First-principles data

Task: estimate the rev-vdW-DF2 result for atomic Al adsorbed on Al/Sc-terminated Al3Sc(111).
Answer: shortest Al(adsorbate)–Al(surface) bond length 2.60 Å

Task: estimate the rev-vdW-DF2 result for Al(CH3CH(CH2)CH3)3 adsorbed on Al-terminated θ-CuAl2(001) precovered with 15.9 Al per nm² (lateral cell area: 1.83 nm²) (remark: the surface itself rearranges; a bond is so stretched that an adsorbate may be little more than its pieces; an adsorbed state may be short-lived).
Answer: shortest Al(adsorbate)–Al(surface) bond length 2.66 Å, minimum bond length from adsorbed-species carbon to surface aluminum 2.06 Å, max. Al-C bond length (adsorbate) 2.00 Å and longest carbon-carbon bond length in the adsorbate 1.55 Å

Task: estimate the rev-vdW-DF2 result for Al(CH3CH(CH3)O)(C2H5)2 bound to the Al termination of γ-TiAl(110) (remark: some starts fell apart, so it may be short-lived).
Answer: shortest Al(adsorbate)–Al(surface) bond length 2.65 Å, minimum bond length from adsorbed-species aluminum to surface titanium 2.84 Å, minimum bond length from adsorbed-species carbon to surface aluminum 2.17 Å, minimum bond length from adsorbed-species oxygen to surface aluminum 1.89 Å, max. Al-C bond length (adsorbate) 2.32 Å and longest carbon-carbon bond length in the adsorbate 1.54 Å